Computed values

At the r2SCAN+rVV10, from the optical spectrum level, cubic Y4HgTe3 (space group Pm-3m) shows a Drude plasma frequency of 2.89 eV. According to r2SCAN+rVV10, from the optical spectrum, trigonal Hg4ZrCl6 (space group P-31m) has a Drude plasma frequency of 3.22 eV. At the PBEsol, from the optical spectrum level, LiMg2HgCd2 (space group Pmma) (wavelength: 250, thickness: 10) shows a Drude plasma frequency of 6.70 eV. At the PBEsol, from the optical spectrum level, tetragonal AcBiTe (space group I4/mmm) (wavelength: 555, thickness: 200) shows a Drude plasma frequency of 4.63 eV. At the PBE, from the optical spectrum level, tetragonal CaPd2Ga2 (space group I4/mmm) (wavelength: 633, thickness: 10) shows a Drude plasma frequency of 5.00 eV. According to PBE, from the optical spectrum, rhombohedral Li2BC (space group R3m) (wavelength: 633, thickness: 10) has a Drude plasma frequency of 5.09 eV. At the r2SCAN, from the optical spectrum level, tetragonal TlAg2S2 (space group I4/mmm) shows a Drude plasma frequency of 2.70 eV. At the r2SCAN+D4, from the optical spectrum level, orthorhombic Hg4ZrCl5 (space group Cmmm) shows a Drude plasma frequency of 3.80 eV. At the r2SCAN, from the optical spectrum level, orthorhombic MgNiB (space group Pnma) shows a Drude plasma frequency of 4.96 eV. At the r2SCAN, from the optical spectrum level, tetragonal BaGa2Al2 (space group I4/mmm) shows a Drude plasma frequency of 3.80 eV. At the r2SCAN, from the optical spectrum level, Sr2IrSiC6 (space group P-6m2) shows a Drude plasma frequency of 4.62 eV. According to r2SCAN, from the optical spectrum, tetragonal Hf4In5Al (space group P4/m) has a Drude plasma frequency of 3.71 eV. At the r2SCAN, from the optical spectrum level, rhombohedral AuSb8Te (space group R-3m) shows a Drude plasma frequency of 7.32 eV. At the r2SCAN, from the optical spectrum level, Sn2SbTe (space group R-3m) shows a Drude plasma frequency of 6.68 eV. At the PBEsol, from the optical spectrum level, cubic Ba2HgTe (space group Fm-3m) (wavelength: 800, thickness: 10) shows a Drude plasma frequency of 3.74 eV. According to r2SCAN, from the optical spectrum, orthorhombic Ca2AlSi3 (space group Fmmm) has a Drude plasma frequency of 4.18 eV. At the r2SCAN, from the optical spectrum level, MgNbPt (space group F-43m) shows a Drude plasma frequency of 4.15 eV. According to r2SCAN, from the optical spectrum, Pt3In4 (space group P4/mmm) has a Drude plasma frequency of 6.91 eV. According to r2SCAN, from the optical spectrum, orthorhombic YRhGa (space group Pnma) has a Drude plasma frequency of 3.74 eV. At the r2SCAN, from the optical spectrum level, tetragonal Au2InAl2 (space group I4/mmm) shows a Drude plasma frequency of 8.02 eV. According to r2SCAN+rVV10, from the optical spectrum, Ra2Cd6As5 (space group R-3m) has a Drude plasma frequency of 2.79 eV. According to r2SCAN, from the optical spectrum, tetragonal Hg2Cd (space group I4/mmm) has a Drude plasma frequency of 7.80 eV. According to r2SCAN+rVV10, from the optical spectrum, Zr3Pt (space group Pm-3n) has a Drude plasma frequency of 3.91 eV. At the r2SCAN, from the optical spectrum level, orthorhombic PtSn4 (space group Ccce) shows a Drude plasma frequency of 3.82 eV. At the r2SCAN, from the optical spectrum level, monoclinic Ba5Ac2Nb16O40 (space group Pm) (wavelength: 555, thickness: 200) shows a Drude plasma frequency of 2.16 eV. According to r2SCAN+rVV10, from the optical spectrum, hexagonal Au2HgSn3 (space group P63/mcm) has a Drude plasma frequency of 6.42 eV. According to r2SCAN+rVV10, from the optical spectrum, orthorhombic CsCdIn2 (space group Cmcm) has a Drude plasma frequency of 4.31 eV. According to PBEsol, from the optical spectrum, tetragonal LiPt2B2 (space group I4/mmm) (wavelength: 633, thickness: 10) has a Drude plasma frequency of 5.10 eV. At the r2SCAN+rVV10, from the optical spectrum level, orthorhombic CsTh2Se6 (space group Immm) shows a Drude plasma frequency of 3.94 eV. According to r2SCAN+rVV10, from the optical spectrum, tetragonal ScCuP2 (space group P4/nmm) has a Drude plasma frequency of 5.13 eV. According to PBEsol, from the optical spectrum, tetragonal Li2SbTe5 (space group P4/mmm) (wavelength: 800, thickness: 10) has a Drude plasma frequency of 4.96 eV. At the r2SCAN, from the optical spectrum level, MgIn2 (space group I41/amd) shows a Drude plasma frequency of 7.52 eV.